PBEsol predicts that the ordered Sn0.4Ge0.6S0.4Se0.6(010) surface (Cm) (4.0-Å-thick slab) has a surface energy σ of 0.23 J/m2.